First-principles data

Q: What does r2SCAN+SOC give for GeSi7C2 (R3m) (at 6 GPa)?
A: The N(E) within ~0.2 eV of E_F is 0.086 states/eV per atom.

Task: estimate the SCAN result for Cu1 Y1 Zr2 (P4mm).
Answer: N(E) within ~0.2 eV of E_F 0.943 states/eV per atom and Fermi velocity averaged over the Fermi surface 2.487 10⁵ m/s

Q: What does PBEsol give for Ni1 Rh1 (P4/mmm)?
A: The N(E) within ~0.2 eV of E_F is 1.652 states/eV per atom, the Fermi velocity averaged over the Fermi surface is 3.147 10⁵ m/s, the Hill shear modulus is 122.2 GPa, the Hill-averaged Young's modulus is 317.3 GPa, the single-crystal elastic constant C11 is 430.5 GPa and the single-crystal elastic constant C12 is 151.6 GPa.

Task: estimate the r2SCAN+rVV10 result for Ta5 Ti1 (C2/m).
Answer: N(E) within ~0.2 eV of E_F 1.412 states/eV per atom

Task: estimate the r²SCAN result for ordered W0.8Mo0.2C (P-6m2).
Answer: N(E) within ~0.2 eV of E_F 0.142 states/eV per atom

Q: What does HSE06 give for TiIr (Cmmm) (+0.75% biaxial strain in the (001) plane)?
A: The N(E) within ~0.2 eV of E_F is 0.309 states/eV per atom, the Fermi velocity averaged over the Fermi surface is 4.014 10⁵ m/s, the E_strained − E_unstrained is 2.826 meV atom⁻¹ and the mean in-plane normal stress in the tension-positive convention is 4.077 GPa.

Q: What does MS-B86bl give for ordered HfGa0.5Al0.5 (Fm-3m)?
A: The N(E) within ~0.2 eV of E_F is 1.022 states/eV per atom and the Fermi velocity averaged over the Fermi surface is 4.516 10⁵ m/s.

Task: estimate the r²SCAN result for Ca1 La2 Mg1 (P4/mmm) (in the CaLa2Zn lattice).
Answer: N(E) within ~0.2 eV of E_F 0.888 states/eV per atom, Fermi velocity averaged over the Fermi surface 2.781 10⁵ m/s, unscreened plasma energy averaged over polarisation directions 2.678 eV, in-plane Drude plasma frequency 2.733 eV, c-axis Drude plasma frequency 2.566 eV and mean ρ_0 × λ over crystal directions 24.46 10⁻¹⁶ Ω m²